DFT results

| Crystal | Space group | System | Theory | Remark | Result |
|---|---|---|---|---|---|
| Pd3La7 | P63mc | r2SCAN structure | r²SCAN + Boltzmann transport with a constant relaxation time | this method missed its lab check on Hall coefficients for a constant mean free path | ordinary weak-field Hall coefficient at 295 K (negative if electron-like) (field along a) 4.10 ×10⁻¹⁰ m³/C; ordinary weak-field Hall coefficient at 295 K (negative if electron-like) (field along c) -10.2 ×10⁻¹⁰ m³/C; ordinary weak-field Hall coefficient at 295 K (negative if electron-like) (averaged over directions) -0.666 ×10⁻¹⁰ m³/C |
| TlPd2Li | I4/mmm | r2SCAN structure | r²SCAN with spin–orbit coupling | - | mean Fermi velocity 10.4 ×10⁵ m/s |